{"compound": "amorphous InGaZnO4", "system": "12 O atoms (those within 4 Å of the defect) at interstitial H (charge -1; as H on metal; nearest metals In at 1.8 Å, In at 1.9 Å, Ga at 3.1 Å, Ga at 3.2 Å and Zn at 3.4 Å)", "method": "DFT (r2SCAN)", "remark": "not checked against measurements; a learned potential made the glass; usually not the lowest form at this charge; includes a lasting rearrangement of the glass; without the cell's charged background, about 0.2 eV higher per unit of positive charge", "mean initial-state O 1s core-level shift (CLS) in binding energy vs. the same atoms without the defect [eV]": -0.04}